Calculated properties

Calculations on monoclinic Mo₂NbO₆ (Pc, monoclinic) with r2SCAN+U yield a calculated lowest direct bandgap of 1.13 eV.
With PBEsol+DMFT at 600 K, we obtain for monoclinic Rh₃Ca₂O₇ (C2/m, monoclinic) (double counting: following, kelvin: 600) a percentage of magnetic-ion-derived states at the poorer edge of the DMFT gap Eg, reported as 0 if Eg is zero or set by a wide band of 46 %.